Zn2HgMgTe4 (P-4m2) was studied in DFT-r2SCAN, where its formation energy per atom equals -0.58 eV/atom.